First-principles data

At the HSE06@PBE level, the (110) surface of CsKTe3 in Cmc21 (13.9 Å film) shows a theoretical electronic band gap of 1.25 eV.